DFT results

an O vacancy near the interface of SiO2 on Si(001) (model 3), 2.7 Å into the amorphous SiO2 from interface 1, at a site bonded to 2 Si | HSE06 (remark: one site in one model; shallow levels aren't counted) | single stable charge state over the full range of E_F in the Si gap 0.00 e